Formula & Space group & Case & Functional & Remark & Result & experimental value \\
\hline
BaMg2Si2O7 & No. 15 & under uniaxial strain of -1% in the [100] direction & DFT (r2SCAN) & - & lowest q = 0 optical phonon frequency ν_opt (minus sign if imaginary) 54.80 cm-1; ε_∞ (isotropic average) 2.751; static refractive index n(0) averaged over directions 1.659 & - \\
Cu3AsSe4 & No. 215 & - & DFT-PBEsol & - & isotropic Poisson ratio (VRH) 0.372; speed of sound (longitudinal, polycrystalline) 4.181 km/s; aggregate shear-wave velocity V_S 1.888 km/s; Debye temperature derived from elastic moduli 229.2 K & Cu3AsSe4 (I-42m): longitudinal speed of sound = 3.5 km/s (298 K, ultrasound), transverse speed of sound = 2.1 km/s (298 K, ultrasound); Cu3AsSe4 (sphalerite, F-43m): Debye temperature = 169 K \\
Ta6FeSb2 & No. 189 & - & hybrid DFT (HSE06) & - & volume 17.8 Å³/atom & - \\
CrRuIr2 & P4/mmm & - & DFT-PBEsol & - & bulk modulus B_0 339 GPa & - \\
Sb2B3N5 & I-4m2 & - & DFT (LDA) & - & density of states within about 0.2 eV of the Fermi energy 0.151 states/eV per atom & - \\
Ga4C2SSe & No. 82 & in the Al4C2SSe lattice & DFT (r2SCAN) & - & hole effective mass (harmonic mean over directions) 0.316 m0; Voigt–Reuss–Hill shear modulus 70.32 GPa; E_Hill 178.5 GPa; elastic stiffness constant C11 195.4 GPa; elastic stiffness constant C12 90.07 GPa & - \\
CsAuZnSe2 & Cmme & - & hybrid DFT (HSE06) & - & computed band gap 2.73 eV & - \\
La2CoNiCu2Si4 & No. 99 & ε_biax = +3% in the (110) plane & DFT (r2SCAN) & - & volume 17.0 Å³/atom & - \\
NaAgTa2N4 & No. 1 & pressurized to 2 GPa & DFT (r2SCAN) & - & unit-cell edge length a 5.790 Å; b 5.800 Å; c 11.47 Å; ρ 7.662 g cm⁻³; mean nearest-neighbour distance 2.043 Å; d_min(Na–first shell) 2.358 Å & - \\
rhombohedral KO3I & - & - & hybrid DFT (HSE06) & - & computed band gap 3.57 eV & KO3I (P1): optical gap = 4.02 eV (single crystal, 298 K, optical absorption edge) \\
HfZr3O8 & No. 21 & - & LAK & doubtful & hole effective mass (harmonic mean over directions) 1.996 m0 & - \\
cupric oxide & No. 64 & +1% strain along [100], no Poisson relaxation & DFT (r2SCAN) & - & density of states within about 0.2 eV of the Fermi energy 0.610 states/eV per atom; strain energy per atom 1.073 meV atom⁻¹; axial stress under uniaxial loading (tensile positive) 3.610 GPa & - \\
Ni2CuZn & Fm-3m & on the lattice of Ni2CuSn & DFT (r2SCAN) & - & mean nearest-neighbour distance 2.562 Å; Zn-site bond length averaged over the 8 nearest neighbours 2.562 Å & - \\
sulfur & No. 15 & under +4.5% shear between [010] and [001] & DD-RSH-CAM & - & computed band gap 3.35 eV & unstrained S (orthorhombic, Fddd): band gap = 2.6 eV \\
B6NP4As & P3m1 & at 10 GPa & hybrid DFT (HSE06) & - & unit-cell edge length a 3.074 Å; c 15.28 Å; ρ 3.687 g cm⁻³; mean nearest-neighbour distance 1.844 Å; d_min(N–first shell) 1.582 Å; maximum distance from N to its first-shell neighbors 1.582 Å & - \\
Mg2RhCuO6 & No. 146 & - & DFT-PBEsol & doubtful: the average over energy may be far from the value at the Fermi level itself, and can even change the other way & density of states within about 0.2 eV of the Fermi energy 0.658 states/eV per atom & - \\
CaPb2O5 & No. 2 & - & DFT (LDA) & doubtful & hole effective mass (harmonic mean over directions) 3.080 m0 & - \\
Ga2B2P3Sb & No. 160 & ε_biax = +4.5% in the (0001) plane & DFT (r2SCAN) & - & electron effective mass 0.17 m0 & - \\
AuHg2AlSe4 & No. 121 & - & PBEsol+D3(BJ) & doubtful: it includes the strain energy of another functional's geometry & ΔH_f -0.25 eV/atom & - \\
Co3PtNi2 & No. 141 & ε_biax = -1.2% in the (001) plane & PBEsol+DMFT & - & largest persistent d-electron local moment in the paramagnet 1.033 Bohr magnetons; largest instantaneous d-electron local moment 1.691 Bohr magnetons; quasiparticle mass renormalisation 2.458 & - \\
NbMoTi2O8 & No. 21 & - & MACE-MPA-0 (machine-learned potential) & without LO-TO splitting & maximum zone-center phonon frequency (no LO-TO splitting) 778 cm-1 & - \\
Y3Cu4Ge4 & No. 71 & - & DFT (r2SCAN) & - & unit-cell edge length a 4.187 Å; b 6.624 Å; c 13.88 Å; ρ 7.002 g cm⁻³; mean nearest-neighbour distance 2.616 Å; d_min(Cu–first shell) 2.473 Å & - \\
LaCdPS & No. 166 & in the LaZnPS lattice & DFT (r2SCAN) & - & Voigt–Reuss–Hill shear modulus 31.59 GPa; E_Hill 84.38 GPa; elastic stiffness constant C11 132.8 GPa; elastic stiffness constant C12 78.50 GPa; elastic stiffness constant C13 61.52 GPa & - \\
Ti3Ni4Ge2Si2 & Immm & +1% biaxial strain in the (001) plane & DFT-PBEsol & - & density of states within about 0.4 eV of the Fermi energy 0.560 states/eV per atom; strain energy per atom 2.433 meV atom⁻¹; average in-plane stress (tensile positive) 3.580 GPa & - \\